| Crystal | Space group | Case | Method | Remark | Result |
|---|---|---|---|---|---|
| HfSiO4 | I41/amd | B on Si's site next to Y on Hf's site, charge 0, atom: B with 4 O at 1.38 to 1.54 Å, part of the defect | r²SCAN | - | B Bader charge q (ground state) 2.38 e |
| bare TiN(100) | - | B atom (in B2H5; bonded to 3 H and B, and to Ti of the surface) of the adsorbed product of the step B2H6 → H* + B2H5* (B2H6 dissociates at its B-H bond), coverage 0.86 per nm² | r2SCAN on r2SCAN+rVV10 geometries | the product may have lower forms | ground-state QTAIM charge of B 0.94 e; QTAIM charge of B in the presence of the core hole, including the hole's charge -0.38 e; adsorbate Bader electron gain in the core-hole state (overstates charge transfer) 0.84 |